First-principles data

reaction MoH(Cp)* → Mo(Cp)* + H* on Mo(321)
functional: rev-vdW-DF2
remark: this method puts whole depositions too far uphill
reaction energy E_rxn, non-interacting separate adsorbates: -0.07 eV

reaction of adsorbed cyclo[C(CHCH₃)CHCHCHCHCH] with adsorbed O to adsorbed cyclo[C(CHCH₂)CHCHCHCHCH] and OH on Ru(10-11)
functional: rev-vdW-DF2
remark: not checked against measurements
reaction energy E_rxn, non-interacting separate adsorbates: 0.04 eV